Simulation summary

crystal, space group, measured, functional, remark, result
monoclinic Os₃URb₂O₁₂, "C2, monoclinic", -, HSE06, -, theoretical minimum vertical gap between the valence and conduction bands 0.28 eV
rhombohedral IrAg₂TlCl₆, "R3̄, rhombohedral", -, r2SCAN+rVV10, -, theoretical minimum vertical gap between the valence and conduction bands 2.17 eV; theoretical band-gap energy (incl. SOC) 1.94 eV
PrNdO2Br2, P4mm, -, HSE06, 4f levels left out, theoretical minimum vertical gap between the valence and conduction bands 5.56 eV
monoclinic BiNaO₂, "C2/c, monoclinic", -, HSE06, -, theoretical minimum vertical gap between the valence and conduction bands 2.00 eV; theoretical band-gap energy (incl. SOC) 2.04 eV; theoretical Eg^dir (with SOC) 2.04 eV
triclinic Rb₂U₃O₁₄Te₂, "P1̄, triclinic", -, HSE06, -, theoretical minimum vertical gap between the valence and conduction bands 4.00 eV; theoretical band-gap energy (incl. SOC) 3.54 eV; theoretical Eg^dir (with SOC) 3.65 eV
rhombohedral AmNaRb₂I₆, "R3̄m, rhombohedral", -, HSE06, -, theoretical minimum vertical gap between the valence and conduction bands 1.81 eV
orthorhombic PaCoAgO₄, "Imma, orthorhombic", -, HSE06, -, theoretical minimum vertical gap between the valence and conduction bands 3.30 eV; theoretical band-gap energy (incl. SOC) 3.19 eV
LiTlSrCl4, P21/m, -, HSE06, -, theoretical minimum vertical gap between the valence and conduction bands 5.65 eV; theoretical band-gap energy (incl. SOC) 5.11 eV; theoretical Eg^dir (with SOC) 5.33 eV
trigonal Ga₂InRbCl₈, "P3̄, trigonal", -, HSE06, -, theoretical minimum vertical gap between the valence and conduction bands 4.51 eV; theoretical band-gap energy (incl. SOC) 4.50 eV
hexagonal Cr₂Cs₃Br₉, "P6₃/mmc, hexagonal", -, HSE06, -, theoretical minimum vertical gap between the valence and conduction bands 3.03 eV
monoclinic V₂GdO₄, "C2, monoclinic", -, HSE06, -, theoretical minimum vertical gap between the valence and conduction bands 1.49 eV
orthorhombic SnPbMg₂K₄, "Amm2, orthorhombic", -, HSE06, -, theoretical minimum vertical gap between the valence and conduction bands 0.53 eV; theoretical band-gap energy (incl. SOC) 0.22 eV; theoretical Eg^dir (with SOC) 0.39 eV
CoPS, Pbca, "CoPS (pyrite-type derivative, tetragonal): band gap = 0.4 eV (298 K)", HSE06, -, theoretical minimum vertical gap between the valence and conduction bands 2.15 eV; theoretical band-gap energy (incl. SOC) 1.89 eV
orthorhombic PuAcO₅, "Immm, orthorhombic", -, HSE06, -, theoretical minimum vertical gap between the valence and conduction bands 3.06 eV
monoclinic N₂H₈ZnF₄, "P2₁/c, monoclinic", -, HSE06, -, theoretical minimum vertical gap between the valence and conduction bands 6.73 eV; theoretical band-gap energy (incl. SOC) 6.73 eV
monoclinic EuKP₄O₁₂, "P2₁, monoclinic", -, HSE06, -, theoretical minimum vertical gap between the valence and conduction bands 3.38 eV
rhombohedral Bi₂HgK₄, "R3̄m, rhombohedral", -, HSE06, -, theoretical minimum vertical gap between the valence and conduction bands 0.99 eV; theoretical band-gap energy (incl. SOC) 0.51 eV; theoretical Eg^dir (with SOC) 0.51 eV
monoclinic CoP₂O₆, "C2/c, monoclinic", -, HSE06, -, theoretical minimum vertical gap between the valence and conduction bands 4.93 eV
CaCO3·6H2O, C2/c, -, HSE06, -, theoretical minimum vertical gap between the valence and conduction bands 7.00 eV; theoretical band-gap energy (incl. SOC) 7.00 eV
triclinic Rb₂IClF₆, "P1, triclinic", -, HSE06, -, theoretical minimum vertical gap between the valence and conduction bands 4.70 eV; theoretical band-gap energy (incl. SOC) 4.30 eV; theoretical Eg^dir (with SOC) 4.33 eV
tetragonal Zn₂AgF₆, "P4₂/mnm, tetragonal", -, HSE06, -, theoretical minimum vertical gap between the valence and conduction bands 2.55 eV
tetragonal CuRa₂Ge₂O₇, "P4̄2₁m, tetragonal", -, r2SCAN+U, -, theoretical minimum vertical gap between the valence and conduction bands 2.37 eV; theoretical band-gap energy (incl. SOC) 2.35 eV
monoclinic AuLaS₂, "P2₁/m, monoclinic", -, HSE06, -, theoretical minimum vertical gap between the valence and conduction bands 2.06 eV; theoretical band-gap energy (incl. SOC) 1.63 eV; theoretical Eg^dir (with SOC) 1.95 eV
rhombohedral Ca₇SCl₁₂, "R3̄, rhombohedral", -, HSE06, -, theoretical minimum vertical gap between the valence and conduction bands 6.09 eV; theoretical band-gap energy (incl. SOC) 6.04 eV
orthorhombic Pu₂EuH₈, "Immm, orthorhombic", -, HSE06, -, theoretical minimum vertical gap between the valence and conduction bands 1.28 eV
cubic PtCs₂H₆, "Fm3̄m, cubic", -, HSE06, -, theoretical minimum vertical gap between the valence and conduction bands 4.89 eV; theoretical band-gap energy (incl. SOC) 4.77 eV; theoretical Eg^dir (with SOC) 4.77 eV
LiCoRhF6, P42nm, -, HSE06, -, theoretical minimum vertical gap between the valence and conduction bands 3.99 eV
orthorhombic PuLa₂LiS₅, "Cmc2₁, orthorhombic", -, HSE06, -, theoretical minimum vertical gap between the valence and conduction bands 1.70 eV
ZnFe(CO3)2, P-1, -, r2SCAN+U, -, theoretical minimum vertical gap between the valence and conduction bands 3.35 eV
trigonal Np₂CdRb₃O₉, "P3̄m1, trigonal", -, HSE06, -, theoretical minimum vertical gap between the valence and conduction bands 2.60 eV
Pb3Pa2Se8, C2/m, -, HSE06, -, theoretical minimum vertical gap between the valence and conduction bands 1.63 eV; theoretical band-gap energy (incl. SOC) 1.22 eV; theoretical Eg^dir (with SOC) 1.22 eV
Na2MgCo3O8, C2/m, -, HSE06, -, theoretical minimum vertical gap between the valence and conduction bands 2.89 eV